1. SiS2 [#194]: r2SCAN+D3(BJ) structural energy difference relative to the P6322 form 273.1 meV/atom